## MgPd2Cu, (110)-oriented slab, thickness t ≈ 11 Å
r2SCAN results
mean density of states in a window of roughly ±0.2 eV centred on EF: 0.249 states/eV per atom

## titanium monoselenide [P-6m2, #187]
r2SCAN results
mean density of states in a window of roughly ±0.2 eV centred on EF: 0.194 states/eV per atom
Fermi-surface average of vF: 2.344 10⁵ m/s

## VW2CN2(11-20) [P-6m2, #187], 5.7 Å thick
PBEsol results
mean density of states in a window of roughly ±0.2 eV centred on EF: 0.540 states/eV per atom

## ScPtAgZn(110) [F-43m, #216], 6.8 Å thick
PBEsol results
mean density of states in a window of roughly ±0.2 eV centred on EF: 0.628 states/eV per atom

## ScPdGa, (001)-oriented slab, approximately 8 Å thick, with Si on the outermost Ga sites
HSE06 results
mean density of states in a window of roughly ±0.2 eV centred on EF: 0.332 states/eV per atom

## Zr2VN3 [Immm, #71]
r2SCAN results
mean density of states in a window of roughly ±0.2 eV centred on EF: 0.342 states/eV per atom
electron spin polarization in an energy window around EF: 30.31 %
highest spin magnetic moment among all atomic sites: 1.940 Bohr magnetons

## MgIr8 [I4/mmm, #139]
r²SCAN+D3(BJ) results
mean density of states in a window of roughly ±0.2 eV centred on EF: 0.919 states/eV per atom

## HfAgGe2(100) [P4/nmm, #129], 5.8 Å thick
rev-vdW-DF2 results
mean density of states in a window of roughly ±0.2 eV centred on EF: 0.566 states/eV per atom

## Pd7In, (100)-oriented slab, approximately 8 Å thick, with Cd on the outermost In sites
r²SCAN-L results
mean density of states in a window of roughly ±0.2 eV centred on EF: 1.403 states/eV per atom

## palladium silicide(311) [Fm-3m, #225], 11.9 Å thick
HISS results
mean density of states in a window of roughly ±0.2 eV centred on EF: 0.243 states/eV per atom

## SrPtAs(11-20) [P-6m2, #187], 6.4 Å thick
HSEsol results
mean density of states in a window of roughly ±0.2 eV centred on EF: 0.680 states/eV per atom

## TiVZn4 [P4/mmm, #123]
PBEsol results
mean density of states in a window of roughly ±0.2 eV centred on EF: 0.568 states/eV per atom